Calculated properties

Q: What does PET-MAD-S 1.6+D3(BJ) (machine-learned potential) give for orthorhombic KHg$_{2}$InSe$_{4}$ (I222)?
A: The bulk modulus is 22 GPa.

Q: What does PBEsol give for monoclinic Zn$_{2}$CoNi (C2/m)?
A: The bulk modulus is 164 GPa.

Task: estimate the LDA result for Sr4SSe3 (P4/mmm).
Answer: bulk modulus 52 GPa

Task: estimate the PET-OMat-S (machine-learned potential) result for monoclinic VPd$_{2}$Ni$_{2}$ (C2/m).
Answer: bulk modulus 182 GPa